Simulation summary

BEEF-vdW, on RPBE's structures gives a (112) slab of Pd5 Si1 Tm1 (P4/mmm) a BEEF-vdW hydrogen adsorption energy E_ads of -0.61 eV, a BEEF-vdW sulfur adsorption energy E_ads of -1.65 eV and a hydrogen adsorption energy minus sulfur adsorption energy with the BEEF-vdW functional of 1.04 eV. r2SCAN meta-GGA gives barite-type barium selenate a ρ_calc of 4.90 g/cm³, an E_compound − E_competing phases of -149 meV/atom and a cohesive energy of the solid of 4.53 eV atom⁻¹. r2SCAN meta-GGA gives Co7 Mn9 (Pm-3m) a shear modulus G of 106 GPa and an elastic modulus of 263 GPa. r2SCAN+rVV10 predicts that Cd1 O6 Pd1 Te1 (P-31c) has a net magnetic moment μ of 0.00 μ_B/atom.